DFT results

When Sr2HfPbO6 (P4/mmm) is calculated with SevenNet-0 (machine-learned potential), the lowest optical phonon frequency at Γ (imaginary shown as negative) is -88.57 cm⁻¹.
We ran PET-OMat-S (machine-learned potential) on W2MoSi6 (C222, no. 21) and found that its lowest optical phonon frequency at Γ (imaginary shown as negative) is 141.1 cm⁻¹.
We ran PET-OMat-S (machine-learned potential) on PbSi5C6 (P3m1, no. 156) and found that its lowest optical phonon frequency at Γ (imaginary shown as negative) is 67.91 cm⁻¹.
When Al2PAs (R3m, no. 160) (+1% biaxial strain parallel to (0001), zero out-of-plane strain) is calculated with DFT-PBEsol, the lowest optical phonon frequency at Γ (imaginary shown as negative) is 87.28 cm⁻¹ and the average high-frequency dielectric constant is 8.977.
We ran SevenNet-0 (machine-learned potential) on TiNbCo6 (P4/mmm, no. 123) and found that its lowest optical phonon frequency at Γ (imaginary shown as negative) is 121.1 cm⁻¹.
When LiCuS (P63/mmc, no. 194) is calculated with DFT-r2SCAN, the lowest optical phonon frequency at Γ (imaginary shown as negative) is 51.96 cm⁻¹, the average high-frequency dielectric constant is 7.095 and the zero-frequency electronic refractive index (directional average) is 2.664.
We ran rigid-ion Morse (force field) on SnGeSi2O8 (Immm, no. 71) and found that its lowest optical phonon frequency at Γ (imaginary shown as negative) is -120.9 cm⁻¹.
We ran GFN1-xTB (tight binding) on Ge5Si3 (P3m1, no. 156) and found that its lowest optical phonon frequency at Γ (imaginary shown as negative) is 45.44 cm⁻¹.
When CuAl (P-6m2) (-0.75% uniaxial strain along [0001]) is calculated with PET-OMAD-S (machine-learned potential), the lowest optical phonon frequency at Γ (imaginary shown as negative) is 172.6 cm⁻¹.
When KCaBr2I (Pmma, no. 51) is calculated with MACE-MPA-0 (machine-learned potential), the lowest optical phonon frequency at Γ (imaginary shown as negative) is -40.50 cm⁻¹.
We ran DFT-r2SCAN on NbP (P-6m2) and found that its lowest optical phonon frequency at Γ (imaginary shown as negative) is 312.0 cm⁻¹.
We ran DFT (LDA) on AlZn (P4/mmm, no. 123) and found that its lowest optical phonon frequency at Γ (imaginary shown as negative) is 165.9 cm⁻¹.
We ran PET-MAD-S 1.6+D3(BJ) (machine-learned potential) on GaAl4P5 (Imm2, no. 44) and found that its lowest optical phonon frequency at Γ (imaginary shown as negative) is 93.46 cm⁻¹.
When rock-salt gallium mononitride (Fm-3m, no. 225) (-4.5% biaxial strain parallel to (001), zero out-of-plane strain) is calculated with DFT-PBE, the lowest optical phonon frequency at Γ (imaginary shown as negative) is 138.2 cm⁻¹.
We ran PET-OMat-S (machine-learned potential) on GaAl5P2Sb4 (Cm) and found that its lowest optical phonon frequency at Γ (imaginary shown as negative) is 46.26 cm⁻¹.
We ran DFT-PBE on rock-salt scandium monosulphide (under biaxial strain of +1.5% in the (110) plane) and found that its lowest optical phonon frequency at Γ (imaginary shown as negative) is 273.3 cm⁻¹.